First-principles data

SrCoRuGe2 (I-4m2) | DFT (PBEsol) | E_form: -0.5 eV per atom